Calculated properties

Calculations on a C atom (in C6H16N, which has no bond to the surface; bonded to 2 H, N and C; one of 3 alike) of reacted NEt3 (turned into C6H16N (with H from the slab, with no bond to the surface)) on ruthenium (0001) bearing a complete H adlayer in the fcc positions (adsorption density 0.99 nm⁻²) with PBEsol ΔSCF on r2SCAN+rVV10 geometries (remark: its lab check passed, but had no case like this; other products may be lower; the hole is probably overscreened in this small cell; a charge-transfer final state, so the main line may lie higher) yield a core-level C 1s binding energy (from the Fermi level, calibrated to one measured line) of 287.62 eV.
Calculations on LuNiSn4 [Cmmm, #65] (r2SCAN-relaxed structure, a < c < b) with r²SCAN yield a mean Fermi velocity of 7.54 ×10⁵ m/s.
With r2SCAN-D4//ωB97X-D3(BJ), we obtain for the gas-phase ligand-exchange reaction In(CH3)3 + Si2H6 → InH(CH3)2 + CH3SiH2SiH3 (remark: not checked against measurements) a reaction enthalpy at 298 K of -21.1 kJ/mol.
Calculations on the reaction GaCH3(g) + H* → GaH(CH3)* (insertion in a surface bond) at a surface Ga atom on hydrogen-terminated GaN(0001) surface (0.75 ML H coverage, 1.05 nm² surface cell) with transition-state theory on rev-vdW-DF2//r2SCAN+rVV10 (remark: not checked against measurements) yield a log10 of the rate of crossing the barrier in s⁻¹ (from the gas at 1 Torr, per free site, 900 °C) of 4.3, a log10 of the rate of crossing the barrier in s⁻¹ (from the gas at 1 Torr, per free site, 1100 °C) of 4.0, a log10 of the rate constant of crossing the barrier in s⁻¹ (from the adsorbed state, 700 °C) of 5.8, a log10 of the rate constant of crossing the barrier in s⁻¹ (from the adsorbed state, 900 °C) of 7.0 and a log10 of the rate constant of crossing the barrier in s⁻¹ (from the adsorbed state, 1100 °C) of 7.9.
With transition-state theory on optB88-vdW//r2SCAN+rVV10, we obtain for the reaction Mo(CO)6 → Mo(CO)5* + CO* at a full inhibitor layer of butylamine (bound by BuNH2 → C4H10N* + ½ H2; 5.9 per nm²) on clean Mo(110) (in-plane cell area 1.54 nm², pressure of the gas 10 Pa) (remark: not checked against measurements; from a constrained structure, not a true saddle; the inhibitors move aside, over an unknown barrier; the top may be a constrained point on the way into the layer; with estimated vibrations) a Arrhenius activation energy of the reaction from the adsorbed state (250 °C) of 3.63 eV, a log10 of the rate constant of the reaction from the adsorbed state in s⁻¹ (250 °C) of -25.6 and a log10 of the reaction probability per collision (250 °C) of -38.4.
With B3LYP-D4/C-PCM, we obtain for the initial intermediate in aqueous-phase Si–N bond breaking by OH⁻ in the Si(NH2)3–N(CH3)2 cluster model of SiCN (3 further explicit waters, etchant at 1 mol/L, associative path; at this point: adduct) a Si-N distance (bond to the leaving group) of 1.924 Å, a Si-O distance (new bond) of 1.823 Å and an angle between the new bond and the bond to the leaving group of 179 degrees.
With LAK on r2SCAN geometries, we obtain for an O atom (bonded to 2 In, 1 Ga and 1 Zn; 3.43 Å from the defect) at interstitial H (charge -1; as a hydroxyl; nearest metals In at 2.5 Å, In at 2.5 Å, In at 2.8 Å, Zn at 2.8 Å and In at 3.0 Å) in amorphous InGaZnO4 (cooled at 270 K/ps) (remark: such values missed their lab check; a learned potential made the glass; metals trap two of the electrons, and in HSE06 such forms are almost never as stable as charge +1) a quadrupole coupling C_Q of ¹⁷O of -2.91 MHz.
With ωB97M-V/SMD//B3LYP-D4, we obtain for the aqueous cleavage of the Si-H bond of Si(GeH3)2F-H (a cluster model of SiGe) by F⁻ (3 further explicit waters, etchant at 1 mol/L, associative path) (remark: this method missed its lab check; no saddle was found, so a constrained structure stands in for it) a Gibbs energy of the first transition state relative to the separated reactants (Si-F forms, 25 °C) of 31.7 kJ/mol.
With HSE, we obtain for the point defect F_i in ZrO2 [Pca2_1, #29] (remark: a lower state may be missing; the guest may have taken a host atom's site; the host's gap may be too narrow; this method missed its lab check) a transition level above valence band (+1/-1) of 1.90 eV and a transition level below conduction band (+1/-1) of 3.63 eV.
With B2GP-PLYP-D3(BJ)//ωB97X-D3(BJ), we obtain for gaseous W(O)Me2⁻ (doublet, anion of: dimethyloxotungsten) an electronic energy of the quartet relative to the doublet of 0.56 eV.
With ωB97X-D3(BJ), we obtain for gaseous TeF2⁻ (doublet, anion of: tellurium difluoride) a Hirshfeld charge on the Te atom of -0.14 e, a Hirshfeld charge on each F atom of -0.43 e, a Hirshfeld spin population on the Te atom of 0.89 and a Hirshfeld spin population on each F atom of 0.06.
With HSE, we obtain for the point defect Co_Al in wurtzite AlN a distance from the Co atom to its nearest neighbour, N (charge +1) of 1.89 Å, a displacement of the Co atom from the lattice site (charge +1) of 0.00 Å, a distance from the Co atom to its nearest neighbour, N (charge 0) of 1.93 Å, a displacement of the Co atom from the lattice site (charge 0) of 0.02 Å, a distance from the Co atom to its nearest neighbour, N (charge -1) of 2.01 Å and a displacement of the Co atom from the lattice site (charge -1) of 0.01 Å.
Calculations on the reaction CHC* → C2* + H* on Si-terminated PtSi(011) (axes b < a < c) with harmonic transition-state theory on rev-vdW-DF2 (remark: this method missed its lab check on barriers) yield a log10 of the forward rate constant in s⁻¹ (200 °C) of -7.4, a log10 of the forward rate constant in s⁻¹ (300 °C) of -4.0, a log10 of the forward rate constant in s⁻¹ (400 °C) of -1.5 and a log10 of the backward rate constant in s⁻¹ (300 °C, per site at unit coverages) of 3.9.
Calculations on a free-standing (110) film of 8 cation layers cut from tetragonal (P42/nmc) Hf0.5Zr0.5O2 (indexed on a 3.6 × 3.6 × 5.2 Å cell, Hf and Zr in alternate planes, bare) with HSE06 on r2SCAN+rVV10 geometries (remark: this method missed its lab check; it may have no barrier to the lower form; only metastable; the k-mesh can miss a band edge) yield an ionisation energy (from the bulk band edge, mean of both faces) of 8.70 eV.
Calculations on interstitial oxygen in amorphous Ga2O3 (site that forms a peroxide in charge state 0, with O–Ga bond lengths of 1.93 and 1.96 Å for one O and 2.03 and 2.12 Å for the other, E_F at the CBM, referenced to ½O2) with HISS (remark: a learned potential made the glass; not checked against measurements, and a related check on crystals missed; a single hole may be bound too weakly; one site in one model; a lower form of another sort isn't counted) yield a formation energy (charge -1) of -0.38 eV.
Calculations on [Fe(C2HO4)(H2O)5]²⁺(aq) (octahedral, sextet, ligand bound by 1 carboxyl O, protonated at carboxyl O; ligand, in any protonation state: oxalate) with ωB97M-V/SMD//B3LYP-D4 with no outer waters yield an intrinsic atomic orbital charge on Fe of 1.98 e, an intrinsic atomic orbital charge on the oxalate ligand of -0.63 e, a mean intrinsic atomic orbital charge per water ligand of 0.13 e, an intrinsic atomic orbital charge on the most positive H of 0.454 e and a spin population on Fe of 4.37.